monoclinic LiAlH₄ [P2₁/c], species: H2, floor: H2 0.35 / r2SCAN0 / mean ΔE for complete H₂ loss: 0.53 eV per molecule / theoretical weight loss on complete H₂ release: 10.62 %
tetragonal VMnH₄ [I4₁/amd] / r2SCAN / mean ΔE for complete H₂ loss: 0.27 eV per molecule / theoretical weight loss on complete H₂ release: 3.67 %
rhombohedral Mg₃W₂H₁₈ [R3̄c] / r2SCANh / mean ΔE for complete H₂ loss: 0.38 eV per molecule / theoretical weight loss on complete H₂ release: 3.96 %
rhombohedral LaSc(BH₄)₆ [R32] / r2SCANh / mean ΔE for complete H₂ loss: 0.35 eV per molecule / theoretical weight loss on complete H₂ release: 8.86 %
cubic Mg₃Rh₂H₁₂ [Pn3̄] / r2SCAN / mean ΔE for complete H₂ loss: 0.55 eV per molecule / theoretical weight loss on complete H₂ release: 4.16 %